First-principles data

| compound | symmetry | theory | n-type Seebeck coefficient S (10¹⁹ cm⁻³, 600 K, AMSET) [μV K⁻¹] | inverse electron lifetime due to polar phonons in the impurity-free crystal at 600 K [per ps] | ratio of POP to total scattering rate for electrons in the pristine crystal at T = 600 K [%] | n-type electrical conductivity from AMSET at a carrier density of 10¹⁹ cm⁻³ and T = 600 K [S/cm] |
|---|---|---|---|---|---|---|
| Cu₂SiTe₃ | Cc | AMSET without the carriers' screening of phonons (r2SCAN's bands fitted to HSE06's, with spin-orbit coupling) | -323 | 16.8 | 58 | 114 |